Formula  Symmetry  Functional  Bulk modulus B [GPa]
TlNa2  P6/mmm  PBEsol  16
AsGa<sub>6</sub>Sb<sub>5</sub>  Cm  PET-MAD-S 1.6 (machine-learned potential)  51